formula	space group	system	method	lowest optical phonon frequency at Γ (imaginary shown as negative) [cm⁻¹]
methyl cyanide (C2H3N)	P21/c	pressure: 1.5 GPa	HSE06+D3(BJ)	89.54
SnH7N3O3	P21/c	-	rVV10	29.86
Sc2Ru6B	Fm-3m	-	PET-MAD-S 1.6 (machine-learned potential)	28.12
C6H10N22O4	P-1	-	r2SCAN+D3(BJ)	43.66